DFT results

r2SCAN meta-GGA run on HfZrTi2O8 [C2/m, No. 12], biaxial ε∥ = +0.5%, (100) plane finished: calculated band gap = 2.5 eV
HSE06 hybrid DFT run on zirconium silicate [P2/c, No. 13] finished: calculated band gap = 5.1 eV; vs experiment: ZrSiO4 (phase not stated): band gap 6.5 eV (approximate)
PBE+D3(BJ) run on WMoTe4 [Pm, No. 6], biaxial ε∥ = -3%, (001) plane finished: maximum first-shell bond length around molybdenum = 2.795 angstrom, lattice strain Δd/d0 of the (001) planes = 4.610 %
SCAN run on GeSi3O8 [C2, No. 5] finished: electron band mass = 0.59 m_0